Task: estimate the r²SCAN result for the recoil ejection of WH from the surface of initially bare W(110), then modified (added H: 1.2 per nm²) (kick along the outward normal to the group WH as a whole with ligands that it shared with its neighbours, which has 10 W-W and 2 H-W bonds to the surface and whose W lies 1.10 Å below the highest atom, 0.85 nm² cell at 0 K) (remark: this method missed its lab check on differences between elements' cohesive energies).
Answer: frozen-atom removal energy (to take neutral WH far away with every atom frozen) 10.93 eV